crystal	symmetry	system	theory	remark	result
Hf3Si	Pm-3m	(111) surface, 7.3 Å film	DFT (r2SCAN)	-	density of states within about 0.2 eV of the Fermi level 1.135 states/eV per atom
AlC$_2$MgV$_4$(11-20) slab	No. 187	7.3 Å thin film	DFT (LDA)	-	density of states within about 0.2 eV of the Fermi level 0.849 states/eV per atom
La2RuCo3	P63/mmc	(10-10) surface, 4.4 Å film	DFT (PBEsol)	-	density of states within about 0.2 eV of the Fermi level 1.361 states/eV per atom; spin polarisation near the Fermi level -48.80 %; largest spin moment on one atom 1.406 μB
GdFe2B2	I4/mmm	(100) surface, 5.4 Å film	hybrid DFT (HSE06)	-	density of states within about 0.2 eV of the Fermi level 0.381 states/eV per atom; spin polarisation near the Fermi level 4.29 %; largest spin moment on one atom 6.953 μB
Ta3AsP2	P-6m2	(11-20) surface, 9.9 Å film	r²SCAN+SOC	-	density of states within about 0.2 eV of the Fermi level 0.338 states/eV per atom
Ru$_5$V$_4$Zr(110) slab	No. 123	8.4 Å thin film	optB88-vdW	-	density of states within about 0.2 eV of the Fermi level 0.996 states/eV per atom
Au$_2$ScY$_2$	No. 127	-	hybrid DFT (HSE06)	-	density of states within about 0.2 eV of the Fermi level 1.116 states/eV per atom
GaHfV(100) slab	No. 129	5.5 Å thin film	DFT (PBEsol)	-	density of states within about 0.2 eV of the Fermi level 1.188 states/eV per atom
In$_2$LaPd(001) slab	No. 63	18.7 Å thin film	r²SCAN+D3(BJ)+SOC	-	density of states within about 0.2 eV of the Fermi level 0.553 states/eV per atom
TiNb2Mo3	P4/mmm	-	DFT (PBEsol)	-	density of states within about 0.2 eV of the Fermi level 1.058 states/eV per atom
Pd$_7$Ti$_3$	No. 12	-	r²SCAN+SOC	-	density of states within about 0.2 eV of the Fermi level 0.672 states/eV per atom
Ga2PSb	-	(010) film, about 7 Å thick ({11-20} on the underlying hexagonal axes)	PBEsol+D3(BJ)	doubtful	density of states within about 0.2 eV of the Fermi level 0.378 states/eV per atom
Mo$_3$TaTi	No. 42	-	r²SCAN+SOC	-	density of states within about 0.2 eV of the Fermi level 0.887 states/eV per atom
Pd$_5$SnTe$_2$	No. 139	-	HISS	-	density of states within about 0.2 eV of the Fermi level 0.313 states/eV per atom
As$_2$CoRh	No. 11	-	DFT (PBEsol)	-	density of states within about 0.2 eV of the Fermi level 0.606 states/eV per atom
Au$_2$Zr(110) slab	No. 139	7.5 Å thin film	DFT (PBEsol)	-	density of states within about 0.2 eV of the Fermi level 0.577 states/eV per atom
Ag$_5$Cu$_4$	No. 157	-	r²SCAN+D3(BJ)	-	density of states within about 0.2 eV of the Fermi level 0.234 states/eV per atom
IrMgNiSc	No. 216	-	DFT (r2SCAN)	-	density of states within about 0.2 eV of the Fermi level 0.358 states/eV per atom; mean Fermi velocity 4.302 10⁵ m/s
Hf$_3$N(11-20) slab	No. 182	5.5 Å thin film	DFT (PBEsol)	-	density of states within about 0.2 eV of the Fermi level 1.059 states/eV per atom
Ti3Cu2	I4/mmm	(110) surface, 6.5 Å film	HISS	-	density of states within about 0.2 eV of the Fermi level 0.723 states/eV per atom
Rh3Sn4	C2/m	-	hybrid DFT (HSE06)	-	density of states within about 0.2 eV of the Fermi level 0.367 states/eV per atom
Zr2PtNi2	P4/mbm	(100) surface, 10.3 Å film	vdW-DF3-opt1	-	density of states within about 0.2 eV of the Fermi level 0.756 states/eV per atom
C$_3$NbTa$_2$W(11-20) slab	No. 160	4.6 Å thin film	hybrid DFT (HSE06)	-	density of states within about 0.2 eV of the Fermi level 0.317 states/eV per atom
SbY$_2$	-	(001) slab, approximately 8 Å thick	HSE12s	-	density of states within about 0.2 eV of the Fermi level 0.763 states/eV per atom
WCuAl	P3112	(0001) surface, 10.6 Å film	DFT (LDA)	-	density of states within about 0.2 eV of the Fermi level 0.703 states/eV per atom
AlAsGaSb(010) slab	No. 8	8.0 Å thin film	DFT (LDA)	-	density of states within about 0.2 eV of the Fermi level 0.482 states/eV per atom
MnSn	No. 191	-	DFT (r2SCAN)	-	density of states within about 0.2 eV of the Fermi level 0.497 states/eV per atom; spin polarisation near the Fermi level -12.16 %; largest spin moment on one atom 2.828 μB
HfZrN	P3m1	-	r²SCAN+SOC	-	density of states within about 0.2 eV of the Fermi level 0.795 states/eV per atom; mean Fermi velocity 2.963 10⁵ m/s
Al$_6$Au$_3$Sr$_2$(10-10) slab	No. 189	20.6 Å thin film	hybrid DFT (HSE06)	-	density of states within about 0.2 eV of the Fermi level 0.359 states/eV per atom
Pd4BiAs3	Imm2	(010) surface, 12.0 Å film	BEEF-vdW	-	density of states within about 0.2 eV of the Fermi level 0.548 states/eV per atom
Ag$_8$Al$_3$(100) slab	No. 12	8.8 Å thin film	rev-vdW-DF2	-	density of states within about 0.2 eV of the Fermi level 0.348 states/eV per atom
MoRu$_7$(11-20) slab	No. 187	5.4 Å thin film	r²SCAN+SOC	-	density of states within about 0.2 eV of the Fermi level 1.319 states/eV per atom